With DFT (PBEsol), we obtain for SrCa2N2 (space group P-3m1) a mean electron mass of 0.26 electron masses.

Calculations on Ba4Te3O (space group Pm-3m) with mTASK yield a mean electron mass of 0.42 electron masses.

With MVS, we obtain for K5AuO2Se (space group P4/mmm) a mean electron mass of 0.93 electron masses.

With r2SCAN+rVV10+SOC, we obtain for K2PbSnCl6 (space group R3) a mean electron mass of 1.10 electron masses.

Calculations on Rb2MgSnSe4 (space group I-4) with DFT (PBEsol) yield a mean electron mass of 0.30 electron masses.

With DFT (PBEsol), we obtain for CaPbTi2O6 (space group Pmm2) (remark: doubtful) a mean electron mass of 0.85 electron masses.

Calculations on strontium hexafluorozirconate (space group Fm-3m) with TASK (remark: doubtful) yield a mean electron mass of 4.94 electron masses.

With r2SCAN meta-GGA, we obtain for ordered Mg0.75Zn0.25Se (space group R-3m) a mean electron mass of 0.28 electron masses.

Calculations on NaAgAu2Se2 (space group C2/m) with HLE16 yield a mean electron mass of 0.56 electron masses.

With DFT (PBEsol), we obtain for Sr6SnO8 (space group Fm-3m) a mean electron mass of 0.38 electron masses.

Calculations on ZnAl2SnP4 (space group I-42m) with HSE06 hybrid DFT yield a mean electron mass of 0.48 electron masses.

Calculations on ordered Rb0.75K0.25I2 (space group Cm) with DFT (PBEsol) (remark: doubtful) yield a mean electron mass of 0.26 electron masses.

Calculations on Ba2SF2 (space group P-3m1) with DFT (PBEsol) yield a mean electron mass of 0.78 electron masses.

With r2SCAN meta-GGA, we obtain for In3GaAl2N6 (space group P3m1) a mean electron mass of 0.14 electron masses.

With HSE06 hybrid DFT, we obtain for Rb2AuF5 (space group P4/mmm) (remark: doubtful) a mean electron mass of 2.13 electron masses.

Calculations on MgCu2SiSe4 (space group I-42m) with PBEsol+D3(BJ)-ATM yield a mean electron mass of 0.12 electron masses.

With r2SCAN meta-GGA, we obtain for Mg2Pb4Se5Te (space group P3m1) a mean electron mass of 0.48 electron masses.

Calculations on RbBrF2 (space group R-3m) with DFT (PBEsol) yield a mean electron mass of 1.08 electron masses.

With r2SCAN+rVV10, we obtain for CsTlZrBr6 (space group R3) (remark: doubtful) a mean electron mass of 1.58 electron masses.

Calculations on CaIn2Se4 (space group I422) with DFT-LDA (remark: doubtful) yield a mean electron mass of 0.32 electron masses.

With TASK, we obtain for ordered Ga0.5Al0.5P0.25Sb0.75 (space group P3m1) a mean electron mass of 0.15 electron masses.

With WC, we obtain for CaAuO2 (space group C2/m) a mean electron mass of 0.37 electron masses.

Calculations on ordered Zn0.5Hg0.5SnO3 (space group R3) with DFT (PBEsol) yield a mean electron mass of 0.13 electron masses.

With vdW-DF3-opt1, we obtain for CsBeAs (space group P63/mmc) a mean electron mass of 0.29 electron masses.

Calculations on ordered K0.4Li0.6I (space group C2/m) with DFT (PBEsol) yield a mean electron mass of 0.30 electron masses.

With r2SCAN meta-GGA, we obtain for TlVF6 (space group R-3m) a mean electron mass of 2.93 electron masses.

With PBEsol+D3(BJ), we obtain for Ag3InGa2O6 (space group C2/m) a mean electron mass of 0.30 electron masses.

With HSE06 hybrid DFT, we obtain for KBaAs (space group F-43m) a mean electron mass of 0.24 electron masses.

With mTASK, we obtain for MgCdZnO3 (space group Cm) a mean electron mass of 0.30 electron masses.

Calculations on TlPS2TeSe (space group P1) with r2SCAN meta-GGA (remark: doubtful) yield a mean electron mass of 0.35 electron masses.

Calculations on Ag2HgSnS2TeSe (space group P1) with HSE06 hybrid DFT yield a mean electron mass of 0.09 electron masses.

Calculations on ordered Li0.25Na0.75I (space group I-42m) with r2SCAN meta-GGA yield a mean electron mass of 0.36 electron masses.